First-principles data

## Ba3SrNb2O9 in P-3m1, no. 164, under biaxial strain of -4.5% in the (10-10) plane
DFT (PBEsol) results
remark: without LO-TO splitting
top zone-centre optical mode: 848 1/cm